Q: What does PBE0-D3(BJ) give for the gas-phase reaction SbBr → Sb + Br?
A: The Sb-Br distance to the leaving ligand in the reactant is 2.485 Å, the total Wiberg-Mayer bond order to the leaving ligand is 1.09, the relaxed force constant of the bond that breaks is 193 N/m, the Bader charge on the leaving ligand in the reactant is -0.46 e and the electronic dissociation energy to unrelaxed fragments is 278 kJ/mol.